Calculated properties

| Compound | System | Theory | Remark | Result |
|---|---|---|---|---|
| clean (100) surface of TiN | inhibitor layer of hexanethiol (bound by HexSH → C6H13S* + ½ H2), surface cell area 1.78 nm² | r²SCAN+rVV10 | this method missed its lab check on layers' densities and losses; its electronic state is in doubt | differential adsorption reaction energy per molecule, 5.6 → 6.2 molecules/nm² (negative = exothermic) 0.47 eV |
| bare Cu(111) surface | inhibitor layer of butanoic acid (bound by nPrCOOH → C4H7O2* + ½ H2), surface cell area 1.48 nm² | optB88-vdW//r²SCAN+rVV10 | r2SCAN+rVV10 missed its lab check on layers' densities and losses | differential adsorption reaction energy per molecule, 0 → 0.7 molecules/nm² (negative = exothermic) -0.78 eV; differential adsorption reaction energy per molecule, 0.7 → 1.3 molecules/nm² (negative = exothermic) -0.89 eV; differential adsorption reaction energy per molecule, 1.3 → 2 molecules/nm² (negative = exothermic) -0.86 eV; differential adsorption reaction energy per molecule, 2 → 2.7 molecules/nm² (negative = exothermic) -1.02 eV; differential adsorption reaction energy per molecule, 2.7 → 3.4 molecules/nm² (negative = exothermic) -1.01 eV; differential adsorption reaction energy per molecule, 3.4 → 4 molecules/nm² (negative = exothermic) -0.96 eV |
| amorphous Al2O3 with 7.2 OH per nm² | inhibitor layer of benzotriazole (bound by benzotriazole + OH* → C6H4N3* + H2O), 1.11 nm² cell | rev-vdW-DF2//r²SCAN+rVV10 | r2SCAN+rVV10 missed its lab check on layers' densities and losses; one patch of a glass that a learned potential made; the slab has a lower form | differential adsorption reaction energy per molecule, 0 → 0.9 molecules/nm² (negative = exothermic) -0.55 eV; differential adsorption reaction energy per molecule, 0.9 → 1.8 molecules/nm² (negative = exothermic) -0.50 eV; differential adsorption reaction energy per molecule, 1.8 → 2.7 molecules/nm² (negative = exothermic) -0.51 eV; differential adsorption reaction energy per molecule, 2.7 → 3.6 molecules/nm² (negative = exothermic) -0.17 eV; differential adsorption reaction energy per molecule, 3.6 → 4.5 molecules/nm² (negative = exothermic) 0.84 eV |
| bare m-HfO2(-111) surface | ordered monolayer of the phosphonic acid C11H25O3P (R-PO(OH)2 → RPO3H* + H*, R = undecyl, H* on a surface anion) | r²SCAN+rVV10 on rev-vdW-DF2 geometries | not checked against measurements; a small difference, which magnifies errors; at one density or more, a proton has passed between the heads, so the equation gives their average form; at one density or more, protons moved, so the layer isn't quite the equation's product | ΔE_rxn per additional molecule for a coverage change from 2.29 to 4.58 nm⁻² (exothermic if negative) -2.7 eV |
| bare Ru(0001) | inhibitor layer of acetic acid (bound by AcOH → C2H3O2* + ½ H2), 1.57 nm² cell | optB88-vdW//r²SCAN+rVV10 | r2SCAN+rVV10 missed its lab check on layers' densities and losses | differential adsorption reaction energy per molecule, 5.1 → 6.3 molecules/nm² (negative = exothermic) -1.56 eV; differential adsorption reaction energy per molecule, 6.3 → 7 molecules/nm² (negative = exothermic) -1.45 eV; differential adsorption reaction energy per molecule, 7 → 7.6 molecules/nm² (negative = exothermic) -1.20 eV; differential adsorption reaction energy per molecule, 7.6 → 8.3 molecules/nm² (negative = exothermic) 0.52 eV |
| pristine W(110) | ordered monolayer of the thiol C12H26S (R-SH → RS* + ½ H2, R = dodecyl) | optB88-vdW on rev-vdW-DF2 geometries | not checked against measurements; a small difference, which magnifies errors | ΔE_rxn per additional molecule for a coverage change from 3.54 to 4.04 nm⁻² (exothermic if negative) -3.6 eV; ΔE_rxn per additional molecule for a coverage change from 4.04 to 4.72 nm⁻² (exothermic if negative) -3.7 eV |
| pristine Mo(110) | ordered monolayer of the phosphonic acid C10H6F17O3P (R-PO(OH)2 → RPO3H* + ½ H2, R = 1H,1H,2H,2H-perfluorodecyl) | rev-vdW-DF2 | not checked against measurements; a small difference, which magnifies errors | ΔE_rxn per additional molecule for a coverage change from 2.38 to 2.86 nm⁻² (exothermic if negative) -3.8 eV; ΔE_rxn per additional molecule for a coverage change from 2.86 to 3.58 nm⁻² (exothermic if negative) -3.4 eV |
| a-SiO2 with 4.1 F/nm² | inhibitor layer of aniline (bound by aniline + F* → C6H6N* + HF), surface cell area 1.45 nm² | rev-vdW-DF2//r²SCAN+rVV10 | r2SCAN+rVV10 missed its lab check on layers' densities and losses; one patch of a glass that a learned potential made; the slab has a lower form; this layer may not form | differential adsorption reaction energy per molecule, 0 → 0.7 molecules/nm² (negative = exothermic) 0.58 eV; differential adsorption reaction energy per molecule, 0.7 → 1.4 molecules/nm² (negative = exothermic) 0.31 eV; differential adsorption reaction energy per molecule, 1.4 → 2.1 molecules/nm² (negative = exothermic) 0.49 eV; differential adsorption reaction energy per molecule, 2.1 → 2.8 molecules/nm² (negative = exothermic) 0.53 eV |